Calculated properties

Compound & Symmetry & System & Functional & Result \\
\hline
Al2AsBi & I-42d & (110) surface, 6.4 Å film & HSE12+SOC & electron affinity (EA) 4.60 eV \\
Cr2Rh5 & C2/c & (001) surface, 6.7 Å film & MACE-MPA-0 (machine-learned potential) & surface energy per unit area 2.38 J/m^2 \\
LiSrP & P-6m2 & La substituting for Sr, 1 in 8 & GGA-PBEsol & substitution energy E_sub -0.18 eV \\
Hf2TiN3 & P21/m & - & r²SCAN & density of states within about 0.4 eV of the Fermi energy 0.345 states/eV per atom \\